{"formula": "germanium", "sg": "P43212", "case": "(0 0 1) face, H-capped slab of thickness 7.2 Å", "xc": "HSE06", "calculated smallest direct gap [eV]": 2.111}